DFT results

triclinic (H3O)Br·2H2O in P1 | r2SCAN+rVV10 | calculated minimum direct energy gap: 4.51 eV
monoclinic C6H16F4N2Si in P21 | HSE06 | calculated minimum direct energy gap: 8.41 eV | calculated SOC-corrected band gap: 8.25 eV